Calculated properties

* (Ca, Ti)-codoped w-AlN with Ca on 16.7% and Ti on 16.7% of cation sites, cell and ions relaxed to zero stress, one Al32Ca8Ti8N48 SQS cell, single ferroelectric domain: r2SCAN+rVV10 (remark: this method missed its lab check) piezoelectric charge coefficient (d33) 10.0 pm/V, piezoelectric charge coefficient (d31) -4.1 pm/V, piezoelectric charge coefficient (d15) -3.4 pm/V, d33,f with in-plane substrate clamping, along c 6.12 pm/V
* amorphous Ga-Zn oxide (Ga:Zn = 1:1), Zn atom (bonded to 5 O; 2.54 Å from the defect) at interstitial H (charge -1; as a hydroxyl; nearest metals Ga at 2.4 Å, Ga at 2.5 Å, Zn at 2.5 Å, Ga at 2.7 Å and Ga at 2.9 Å): r²SCAN (remark: not checked against measurements; a learned potential made the glass; metals trap two of the electrons, and in HSE06 such forms are almost never as stable as charge +1; includes a lasting rearrangement of the glass; without the cell's charged background, about 0.2 eV higher per unit of positive charge; with the core hole its sign may differ) initial-state Zn 1s core-level binding energy shift relative to the Zn average in the defect-free film 0.01 eV, Zn 1s binding energy shift without final-state effects, relative to the same atom in the absence of the defect 0.06 eV
* a-InZnO (In:Zn = 1:1), O atom (bonded to 1 In and 3 Zn; 3.48 Å from the defect) at interstitial H (charge -1; as a hydroxyl; nearest metals Zn at 2.5 Å, Zn at 2.6 Å, Zn at 2.7 Å, In at 2.8 Å and Zn at 3.0 Å): LAK on r2SCAN geometries (remark: such values missed their lab check; a learned potential made the glass; it may ionize in a larger cell; metals trap two of the electrons, and in HSE06 such forms are almost never as stable as charge +1; includes a lasting rearrangement of the glass) ¹⁷O NMR quadrupolar coupling parameter C_Q -1.98 MHz
* wurtzite Al0.75Sc0.25N with La on 8.33% of the cation sites, (0001) film at -1% biaxial strain, one quasi-random Al32Sc12La4N48 cell: HSE06 on r2SCAN+rVV10 geometries (remark: this method missed its lab check) calculated energy gap (counting any defect levels) 3.82 eV
* TiN (space group Fm-3m), randomly placed Si atoms on Ti sites, Ti-site fraction 24%, overall site fraction 12.0/100, no phonons, direction-averaged: PBEsol + Kubo-Greenwood (remark: not checked against measurements) ρ0 113 uOhm cm, residual resistivity per unit defect concentration 9.4 μΩ cm per % of sites
* gaseous HfCl(NMe2)2, name: chlorobis(dimethylamido)hafnium: PBE0-D3(BJ)//ωB97X-D3(BJ) (remark: not checked against measurements) ionisation energy (vertical) 6.17 eV, adiabatic ionisation potential (AIP) 5.97 eV, E(neutral) − E(anion) with both at the neutral equilibrium geometry 0.29 eV, adiabatic electron affinity (AEA) 0.35 eV, VDE of the anion 0.52 eV
* metal-insulator-metal stack (amorphous ZrO2, TiN(001) electrodes, O excess of 5.2 atoms/nm²), Ti atom (bonded to 6 N at 2.07 to 2.16 Å; 4.3 Å into the electrode from the electrode's outer plane) in a stack: PBEsol ΔSCF on r2SCAN geometries (remark: atoms' shifts narrowly missed their lab check; one small model of the interface) Ti 2p3/2 CEBE (zero at EF, scale calibrated to one measured line) 455.52 eV, Ti 2p core-level shift relative to the mean binding energy inside the electrode -0.01 eV, initial-state Ti 2p binding-energy shift with respect to the average line position in the electrode interior -0.01 eV, total minus initial-state Ti 2p core-level shift, both referenced to the mean line inside the electrode 0.00 eV
* AlH3* on Al/Rh-terminated RhAl(110): rev-vdW-DF2 (remark: this method missed its lab check on binding energies) adsorption free energy in the harmonic approximation at 200 °C and 10 Pa -2.10 eV, adsorption free energy in the harmonic approximation at 300 °C and 10 Pa -1.88 eV, adsorption free energy in the harmonic approximation at 400 °C and 10 Pa -1.66 eV